Computed values

Calculations on UNi$_{5}$Si$_{3}$ (space group P4/mmm, #123) with PET-OMat-S (machine-learned potential) yield a C$_{44}$ of 105.0 GPa, a Poisson's ratio ν$_{H}$ in the Hill approximation of 0.325, a polycrystalline longitudinal elastic wave velocity v$_{l}$ of 5.425 km/s, a transverse acoustic velocity v$_{T}$ in polycrystalline form of 2.761 km/s and an elastic-constant Debye temperature T$_{D}$ of 391.4 K.
Calculations on TaW$_{4}$ (space group I4/m, #87) with EAM (force field) yield a bulk elastic modulus of 280 GPa.
Calculations on Mg8SSe7 (space group P3m1) with HSE06 yield an electron band mass of 0.22 m0.
With HSE06, we obtain for Mn$_{2}$HfTeO$_{8}$ (space group Cmmm, #65) (spins alternating (001) planes) (remark: doubtful: it includes the strain energy of another functional's geometry) an energy difference ΔE with respect to the ferromagnetically initialised state of -1047 meV per Mn atom.
Calculations on CsIF$_{2}$ (space group P6$_{3}$/mmc, #194) with BLYP yield a C$_{13}$ of 10.98 GPa, a C$_{33}$ of 24.54 GPa, a C$_{44}$ of 1.33 GPa and a Poisson's ratio ν$_{H}$ in the Hill approximation of 0.403.
Calculations on CS$_{2}$ (space group P4$_{2}$/mnm, #136) (+2.25% biaxial strain in the (001) plane, other dimensions held) with HSE06+D3 (remark: doubtful) yield a hole effective mass (harmonic mean over directions) of 1.265 m0.
With PBEsol+DMFT, we obtain for Zr5Rh4Co (space group P4/mmm) a theoretical bandgap of 0.0 eV.
With r²SCAN, we obtain for Fe3Cu (space group Fm-3m) (remark: doubtful: it includes the strain energy of another functional's geometry) a ΔE$_{f}$ of 0.2 eV per atom.
With PBEsol, we obtain for Co$_{2}$AlGe (space group Fm-3m, #225) an elastic-constant Debye temperature T$_{D}$ of 497.3 K.
Calculations on D03 Cu$_{3}$Al (-0.75% biaxial strain in the (110) plane) with PBEsol yield an average volume per atom of 12 Å³/atom.
With r²SCAN, we obtain for Sn$_{6}$Se$_{5}$Te (space group P-3m1, #164) (on the lattice of Pb6Se5Te) a mean nearest-neighbor separation of 3.107 Å and an average of the 6 shortest interatomic distances from the Sn site of 3.120 Å.
With HSE06, we obtain for HfO (space group P-62m, #189) (-2% uniaxial strain along [11-20]) an average volume per atom of 12 Å³/atom.
Calculations on Mn$_{3}$Pt$_{7}$ (space group C2/m, #12) with PBEsol yield an average volume per atom of 14 Å³/atom.
With PET-MAD-S 1.6 (machine-learned potential), we obtain for In$_{5}$Ga$_{3}$P$_{4}$As$_{4}$ (space group R3m, #160) a C$_{44}$ of 28.95 GPa, a Poisson's ratio ν$_{H}$ in the Hill approximation of 0.279, a hardness (Vickers, empirical estimate) of 4.898 GPa, a polycrystalline longitudinal elastic wave velocity v$_{l}$ of 4.593 km/s, a transverse acoustic velocity v$_{T}$ in polycrystalline form of 2.544 km/s and an elastic-constant Debye temperature T$_{D}$ of 288.6 K.
Calculations on Ti$_{3}$Ni$_{4}$Ge$_{2}$Si$_{2}$ (space group Immm, #71) (-1% biaxial strain in the (001) plane) with PBEsol yield an average volume per atom of 13 Å³/atom.
With EAM (force field), we obtain for MoAu$_{3}$Ni (space group C2/c, #15) a lowest zone-centre optic mode frequency (negative when imaginary) of 32.47 cm⁻¹.
Calculations on Sc$_{3}$Al (space group Pm-3m, #221) with SevenNet-0 (machine-learned potential) yield a Voigt–Reuss–Hill shear modulus of 15.23 GPa, an E$_{VRH}$ of 42.32 GPa, a C$_{11}$ of 72.92 GPa, a C$_{12}$ of 59.29 GPa, a C$_{44}$ of 25.85 GPa and a Poisson's ratio ν$_{H}$ in the Hill approximation of 0.390.
Calculations on Pb$_{4}$ZnSeTe$_{4}$ (space group I4/mmm, #139) with r²SCAN yield a hole effective mass (harmonic mean over directions) of 0.196 m0 and a median optical transition energy of 2.476 eV.
With r²SCAN, we obtain for Li$_{6}$TeO$_{6}$ (space group R-3, #148) (remark: without LO-TO splitting) a highest Γ-point phonon frequency of 702 cm⁻¹.
With r2SCAN+D3(BJ), we obtain for SnW$_{2}$S$_{8}$ (space group P-3m1, #164) a DOS near E$_{F}$ (about ±0.4 eV) of 0.401 states/eV per atom.
Calculations on Pb$_{5}$Se$_{2}$Te$_{3}$ (space group Immm, #71) with r²SCAN yield an average volume per atom of 33 Å³/atom.
Calculations on InGa$_{3}$As$_{2}$Sb$_{2}$ (space group Pmm2, #25) with PET-OMat-S (machine-learned potential) yield a bulk elastic modulus of 48 GPa.
Calculations on Rb2SnH5F (space group I4mm) with DD-r2SCANH yield a theoretical bandgap of 4.5 eV.
With HSE06, we obtain for CdCoF$_{5}$ (space group Immm, #71) (spins alternating (001) planes) a magnetic moment per atom of 0.0 Bohr magnetons per atom.
With r²SCAN, we obtain for Co$_{6}$Mg$_{3}$Al$_{2}$Si (space group Immm, #71) a lattice parameter a of 4.055 Å, a cell length b of 5.738 Å, a c-axis length of 12.16 Å, a ρ of 5.970 g/cc, a mean nearest-neighbor separation of 2.447 Å and a minimum first-shell distance around Mg of 2.461 Å.
With r²SCAN, we obtain for CoNiPt2 (space group P-6m2) a DOS near E$_{F}$ (about ±0.2 eV) of 0.994 states/eV per atom, a spin polarization P close to the Fermi level of -67.06 % and a max. atomic spin moment m$_{s}$ of 2.115 μB.
With MACE-MPA-0 (machine-learned potential), we obtain for ErTlS$_{2}$ (space group R-3m, #166) a ΔE$_{f}$ of -1.5 eV per atom.
Calculations on cubic TiAl$_{3}$ (+0.75% biaxial strain in the (001) plane) with WC yield a DOS near E$_{F}$ (about ±0.2 eV) of 0.595 states/eV per atom, an average electron speed at the Fermi level of 5.182 10⁵ m/s, a strain energy per atom of 1.202 meV/atom and an average of the two in-plane principal stresses (tension taken as positive) of 1.626 GPa.
With r2SCAN+rVV10, we obtain for Mo3WO12 (space group Cm) (remark: doubtful) a hole effective mass (harmonic mean over directions) of 1.700 m0.
Calculations on inverse spinel Mg$_{2}$TiO$_{4}$ (space group Imma, #74) (+1.5% biaxial strain in the (010) plane) with MACE-MPA-0 (machine-learned potential) yield an average volume per atom of 11 Å³/atom.
With PET-OMAD-S (machine-learned potential), we obtain for ZrCoSi (space group Pnma, #62) (-3% biaxial strain in the (100) plane) an average volume per atom of 14 Å³/atom.
Calculations on NbVF$_{6}$ (space group Fm-3m, #225) with LDA+U (remark: not the ground state) yield a DOS near E$_{F}$ (about ±0.2 eV) of 0.791 states/eV per atom, a spin polarization P close to the Fermi level of -99.99 % and a max. atomic spin moment m$_{s}$ of 2.560 μB.